Calculated properties

[DFT-r2SCAN] PdSi (Pm-3m), at a pressure of 1.5 GPa (remark: doubtful: it includes the strain energy of another functional's geometry): enthalpy with the Pnma phase taken as zero = 321.9 meV/atom